Simulation summary

DFT-PBEsol predicts that a (010) film of Co2Pt2NiAl (about 7 Å thick (on the ordered crystal's own axes), with Ru for the outermost Al) has a mean distance to the nearest neighbour of 2.487 Å, a height between the outermost atoms of 5.543 Å and a distance from a replaced site to the nearest atom of the rest of the film of 2.536 Å.
DFT (r2SCAN) gives a (001) slab of MgNiSc [No. 63] (5.7 Å thin film) a mean distance to the nearest neighbour of 2.559 Å, a distance between the film's outermost nuclei of 3.793 Å and a shortest distance between two atoms of 2.477 Å.
r2SCAN+D3(BJ) predicts that a sheet of NbTe2 [P-6m2] (2 layers) has a mean distance to the nearest neighbour of 2.797 Å, a height between the outermost atoms of 10.46 Å and a mean spacing of the layers of 6.804 Å.
DFT (r2SCAN) gives the (100) surface of V8Mo [I4/mmm] (13.4 Å film) a mean distance to the nearest neighbour of 2.531 Å, a distance between the film's outermost nuclei of 11.66 Å and a shortest distance between two atoms of 2.451 Å.
DFT-PBEsol predicts that a (110) slab of AgSr₂ [No. 12] (12.0 Å thin film) has a mean distance to the nearest neighbour of 3.097 Å, a distance between the film's outermost nuclei of 10.94 Å and a shortest distance between two atoms of 2.853 Å.
DFT (r2SCAN) predicts that a (10-10) slab of IrScSn [No. 189] (13.0 Å thin film) has a mean distance to the nearest neighbour of 2.716 Å, a distance between the film's outermost nuclei of 11.22 Å and a shortest distance between two atoms of 2.683 Å.
DFT (r2SCAN) gives a (11-20) slab of Au₂BiCu₂Sn₃ [No. 156] (8.6 Å thin film) a mean distance to the nearest neighbour of 2.657 Å, a distance between the film's outermost nuclei of 6.813 Å and a shortest distance between two atoms of 2.608 Å.
DFT (r2SCAN) gives a (11-20) slab of AlC₂MgV₄ [No. 187] (5.8 Å thin film) a mean distance to the nearest neighbour of 2.156 Å, a distance between the film's outermost nuclei of 4.608 Å and a shortest distance between two atoms of 1.890 Å.
HSE06+D3 predicts that a 2D slab of GeSbTe₃ [No. 148] (2L) has a mean distance to the nearest neighbour of 2.648 Å, a height between the outermost atoms of 11.17 Å and a mean spacing of the layers of 7.234 Å.
DFT (r2SCAN) gives the (110) surface of IrRhIn2 [Fm-3m] (6.8 Å film) a mean distance to the nearest neighbour of 2.729 Å, a distance between the film's outermost nuclei of 4.833 Å and a shortest distance between two atoms of 2.666 Å.
DFT (r2SCAN) gives a (100) slab of HfNiSi₂Ti [No. 119] (9.5 Å thin film) a mean distance to the nearest neighbour of 2.450 Å, a distance between the film's outermost nuclei of 8.278 Å and a shortest distance between two atoms of 2.231 Å.
DFT (r2SCAN) predicts that the (100) surface of HfTi4MoN6 [C2/m] (4.5 Å film) has a mean distance to the nearest neighbour of 1.964 Å, a distance between the film's outermost nuclei of 3.216 Å and a shortest distance between two atoms of 1.893 Å.
HSE06+D3 predicts that a sheet of HfSn3S4Se4 [Cm] (2 layers) has a mean distance to the nearest neighbour of 2.570 Å, a height between the outermost atoms of 9.402 Å and a mean spacing of the layers of 6.296 Å.
DFT-PBEsol gives a (100) slab of F₆FeY [No. 12] (5.2 Å thin film) a mean distance to the nearest neighbour of 1.916 Å, a distance between the film's outermost nuclei of 5.871 Å and a shortest distance between two atoms of 1.844 Å.
DFT (r2SCAN) gives a (010) slab of As₂Pd₃ [No. 72] (20.5 Å thin film) a mean distance to the nearest neighbour of 2.460 Å, a distance between the film's outermost nuclei of 18.29 Å and a shortest distance between two atoms of 2.408 Å.
DFT (r2SCAN) predicts that a (110) slab of AgF₆Te [No. 225] (9.1 Å thin film) has a mean distance to the nearest neighbour of 2.013 Å, a distance between the film's outermost nuclei of 8.686 Å and a shortest distance between two atoms of 1.890 Å.
hybrid DFT (HSE06) gives a (001) slab of Br₄Cu₂KLi [No. 23] (12.5 Å thin film) a mean distance to the nearest neighbour of 2.465 Å, a distance between the film's outermost nuclei of 11.48 Å and a shortest distance between two atoms of 2.269 Å.
DFT (r2SCAN) gives the (100) surface of Pt2Au2Cu3 [P-1] (8.1 Å film) a mean distance to the nearest neighbour of 2.555 Å, a distance between the film's outermost nuclei of 7.083 Å and a shortest distance between two atoms of 2.481 Å.
DFT (r2SCAN) predicts that the (100) surface of In2BP3 [I-4m2] (3.7 Å film) has a mean distance to the nearest neighbour of 2.203 Å, a distance between the film's outermost nuclei of 3.709 Å and a shortest distance between two atoms of 1.887 Å.
DFT (r2SCAN) gives a (11-20) slab of CaRh₄Sn₂Y [No. 187] (6.7 Å thin film) a mean distance to the nearest neighbour of 2.691 Å, a distance between the film's outermost nuclei of 4.578 Å and a shortest distance between two atoms of 2.600 Å.
DFT (r2SCAN) gives a (010) slab of Pb₅SnTe₆ [No. 12] (13.6 Å thin film) a mean distance to the nearest neighbour of 3.060 Å, a distance between the film's outermost nuclei of 11.73 Å and a shortest distance between two atoms of 2.987 Å.
DFT-PBEsol predicts that a (111) slab of CrIr₃ [No. 221] (8.7 Å thin film) has a mean distance to the nearest neighbour of 2.559 Å, a distance between the film's outermost nuclei of 6.432 Å and a shortest distance between two atoms of 2.521 Å.
DFT (r2SCAN) gives the (001) surface of NbGe [P213] (10.2 Å film) a mean distance to the nearest neighbour of 2.646 Å, a distance between the film's outermost nuclei of 8.572 Å and a shortest distance between two atoms of 2.624 Å.
DFT (r2SCAN) predicts that the (100) surface of MnAl3 [P42/mnm] (9.3 Å film) (remark: doubtful) has a mean distance to the nearest neighbour of 2.425 Å, a distance between the film's outermost nuclei of 8.261 Å and a shortest distance between two atoms of 2.362 Å.